With hybrid DFT (HSE06), we obtain for a zinc-for-copper substitution (site 1 of 2) in tetragonal BeCu2SnTe4 (I-4) (1 in every 8 substituted) (remark: doubtful) a calculated widest gap in the density of states around E_F of 0.708 eV.

Calculations on hexagonal BaCaP2 (P-6m2) with DFT (r2SCAN) yield a V/N of 29 Å³ per atom.

Calculations on a neutral Te-on-Mn antisite in RbCuMnTe2 (Imm2) (30-atom cell) with vdW-DF-cx yield a total magnetic moment per cell of 5 μ_B and a maximum local spin moment of 4.038 μ_B.

With WC, we obtain for the (10-11) surface of trigonal RuIr2Si2 (P-3m1) (thickness t = 11.4 Å) an electronic density of states near the Fermi level (within about 0.2 eV) of 0.619 states/eV per atom.

With HSE06+D3(BJ), we obtain for a free-standing 2D crystal of hexagonal Ni2SnTe2 (P63/mmc) (layer count 3) a calculated E_g of 0.0 eV.

With hybrid DFT (HSE06), we obtain for a gallium-for-lead substitution in monoclinic LiPbBr3 (P21/m) (1 in every 6 substituted) a lattice constant a of 7.377 Å, a unit-cell edge length b of 4.392 Å, a c-axis lattice parameter of 10.31 Å, an average bond length at the dopant site (6 nearest neighbors) of 2.836 Å and a ΔV_atom/V_atom of -1.510 %.

With vdW-DF-cx, we obtain for rhombohedral LaSc2AlO6 (R3) a formation energy per atom of -3.7 eV per atom.

Calculations on Sr6Pt2Pd (P-31m) with DFT (LDA) yield a calculated E_g of 0.0 eV.

With r2SCAN+rVV10, we obtain for monoclinic HfMoSn2Se8 (C2/m) an average distance between Sn and its 6 nearest neighbours of 2.716 Å.

Calculations on orthorhombic Ti2NbIn (Cmcm) with PET-OMat-S (machine-learned potential) yield a V/N of 18 Å³ per atom.

With MS-B86bl, we obtain for an antimony-for-phosphorus substitution in tetragonal Ba4P2S (I41/amd) (1 in every 8 substituted) (remark: doubtful: it includes the strain energy of another functional's geometry) a substitution energy of 0.4 eV.

Calculations on a neutral germanium vacancy defect in hexagonal Ti6FeGe2 (P-62m) (27-atom cell, μ_i = μ_i(pure element)) with hybrid DFT (HSE06) (remark: doubtful: it includes the strain energy of another functional's geometry) yield a formation enthalpy of 3.8 eV.

Calculations on FeRu3P4 (C2) with hybrid DFT (HSE06) yield a calculated E_g of 0.0 eV.

With DFT (r2SCAN), we obtain for the (110) surface of tetragonal ZrRh5In4 (P4/mmm) (thickness t = 6.9 Å) a surface energy of 1.3 J/m².

Calculations on a boron-for-sulfur substitution in monoclinic Sc4SbS2 (P21/m) (1 in every 8 substituted) with DFT (r2SCAN) yield a substitution energy of 3.1 eV.

With DFT (r2SCAN), we obtain for a gallium-for-iridium substitution in rutile-type IrO2 (1 in every 8 substituted) an electronic density of states near the Fermi level (within about 0.4 eV) of 0.452 states/eV per atom.

Calculations on the (101) surface of tetragonal Ti4IrAu (P4/mmm) (thickness t = 11.6 Å) with GAM (remark: doubtful: it includes the strain energy of another functional's geometry) yield a surface energy of 2.4 J/m².

Calculations on a silicon-for-tellurium substitution in tetradymite-type Bi2Te2Se (1 in every 14 substituted) with r2SCAN+D3(BJ) (remark: doubtful: the k-points may have missed a band edge, or a crossing of bands) yield a calculated ε(lowest unoccupied) − ε(highest occupied) of 0.292 eV.

Calculations on a silicon-for-platinum substitution in damiaoite (PtIn2) (25% Si doping) with hybrid DFT (HSE06) yield an electronic density of states near the Fermi level (within about 0.4 eV) of 0.255 states/eV per atom.

Calculations on Cd2OS (Cmc21) with DFT-PBEsol yield an electronic density of states near the Fermi level (within about 0.4 eV) of 0.087 states/eV per atom.

With DFT-PBEsol, we obtain for a neutral Sb vacancy in Rh4Sn3Sb (Pm) (32-atom cell, from the pure elements) a formation enthalpy of 3.9 eV.

With DFT (r2SCAN), we obtain for a neutral tin interstitial in tetragonal Mg4GaSn3 (P4/mmm) (32-atom cell, μ_i = μ_i(pure element)) a formation enthalpy of 0.8 eV.

With DFT (r2SCAN), we obtain for an indium-for-copper substitution in tetragonal SrCuO2 (1 in every 8 substituted) a lattice constant a of 3.971 Å, a c-axis lattice parameter of 3.420 Å, an average bond length at the dopant site (4 nearest neighbors) of 2.071 Å and a ΔV_atom/V_atom of 2.506 %.

Calculations on a neutral tin vacancy defect in Cu3Au-type Ni3Sn (32 atoms per supercell) with DFT-PBEsol yield an average outward displacement of the defect's nearest neighbors of -0.073 Å and a maximum atomic displacement in the host lattice of 0.073 Å.

With BEEF-vdW, we obtain for a germanium-for-gallium substitution in cubic Ta4GaTe4Se4 (F-43m) (1 in every 4 substituted) (remark: doubtful: it includes the strain energy of another functional's geometry) a substitution energy of 1.1 eV.

Calculations on a free-standing 2D crystal of trigonal CrSCl (P3m1) (layer count 3) with DFT (LDA) (remark: doubtful) yield a valence band maximum below the vacuum level of 6.1 eV.

Calculations on a neutral Ni-on-Pt antisite (site 3 of 3) in Sr2Pt4NiGe3 (P-4m2) (30-atom cell) with DFT (r2SCAN) yield an average outward displacement of the defect's nearest neighbors of -0.197 Å and a maximum atomic displacement in the host lattice of 0.325 Å.

Calculations on the (110) surface of orthorhombic SrNiAl2 (Cmcm) (thickness t = 7.7 Å) with r2SCAN+rVV10 yield an electronic density of states near the Fermi level (within about 0.2 eV) of 0.480 states/eV per atom.

Calculations on a tungsten-for-platinum substitution (site 1 of 2) in tetragonal Pt3Al (I4/mcm) (1 in every 24 substituted) with DFT (r2SCAN) yield an electronic density of states near the Fermi level (within about 0.4 eV) of 0.486 states/eV per atom.

Calculations on Ga substituting for Al in Ba2WAlO6 (Fm-3m) (1 in 4) with DFT (r2SCAN) yield a lattice constant a of 7.951 Å, an average bond length at the dopant site (6 nearest neighbors) of 2.010 Å and a ΔV_atom/V_atom of 0.892 %.

Calculations on monoclinic Ag2CdP2S6 (C2/c) with rVV10 yield a formation energy per atom of -0.4 eV per atom.

Calculations on MnS6F2 (C2/m) with SOGGA (remark: not the ground state; doubtful) yield a harmonic mean of the directional hole effective masses of 2.736 m0.